When Bi at the Σ9 (111)/(-1-15)[1-10] asymmetric tilt grain boundary in fcc Cu (one solute atom per 1.00 nm²) is calculated with PBEsol (remark: the same calculation in r2SCAN missed its lab check), the segregation energy from a substitutional site in bulk Cu (negative if bound) (most stable site) is -1.02 eV.